Calculated properties

NO2 [Im-3] | LDA | wavenumber of the lowest-lying optical phonon at the Brillouin zone centre (negative if imaginary) 76.16 cm-1
HfAuIn [F-43m] | GGA-PBEsol (remark: doubtful) | static relative permittivity 24.3
MgGa2SnN4 [I-42m] | HSE | calculated lowest direct band-gap energy E_dir 2.437 eV | direction-averaged hole mass mh (harmonic mean) 0.433 m_0 | arithmetic mean of the Voigt and Reuss shear moduli 86.11 GPa | Young's modulus E in the Hill approximation 220.2 GPa | C11 225.1 GPa | C12 133.3 GPa
In-Sn compound InSn [P-1] | r²SCAN | density of electronic states g(E) within roughly 0.2 eV on either side of the Fermi level 0.466 states/eV per atom | mean Fermi velocity ⟨vF⟩ 13.33 10⁵ m/s | direction-averaged Drude plasma frequency 10.25 eV | orientation-averaged ρλ product 7.127 10⁻¹⁶ Ω m²
Ni-Li compound NiLi3 [P4/mmm] | GGA-PBEsol | wavenumber of the lowest-lying optical phonon at the Brillouin zone centre (negative if imaginary) 100.9 cm-1
YAs2P [Pm] | PET-OMat-S (machine-learned potential) | wavenumber of the lowest-lying optical phonon at the Brillouin zone centre (negative if imaginary) 75.78 cm-1
Sr-Ca-Au-Zn compound SrCaAu2Zn [Imm2] | AM05 | V/N 24.1 Å³ per atom
CdLiPTe4 [I-4] | r²SCAN | wavenumber of the lowest-lying optical phonon at the Brillouin zone centre (negative if imaginary) 27.52 cm-1